DFT-r2SCAN predicts that AuSn2P in R-3m has an energy of formation of -0.1 eV/atom. r2SCAN+U predicts that ZnCoF6 in R-3 has an energy of formation of -2.1 eV/atom. DFT-r2SCAN predicts that GaOF in P41212 has an energy of formation of -2.4 eV/atom. DFT-r2SCAN predicts that norbergite (Mg3SiO4F2) has an energy of formation of -3.3 eV/atom. DFT-r2SCAN gives D023 MnPd3 in I4/mmm an energy of formation of -0.4 eV/atom. DFT-r2SCAN gives NiSi2 in Fm-3m an energy of formation of -0.4 eV/atom. In experiments on NiSi2 (Fm-3m), the formation enthalpy is -87.7 kJ/mol. DFT-r2SCAN predicts that Ca3HgBi2 in P-3m1 has an energy of formation of -0.9 eV/atom. r2SCAN+U predicts that Na4ZnO3 in Cc (treated as non-magnetic) has an energy of formation of -1.5 eV/atom. DFT-r2SCAN gives Li5Fe3Ti2O10 in P1 an energy of formation of -2.4 eV/atom. r2SCAN+rVV10 predicts that La2SnSe in R-3m has an energy of formation of -1.6 eV/atom. DFT-r2SCAN gives NiPdSi2 in Pmc21 an energy of formation of -0.5 eV/atom. DFT-r2SCAN gives V5Cr4Ru in P4/mmm an energy of formation of -0.1 eV/atom.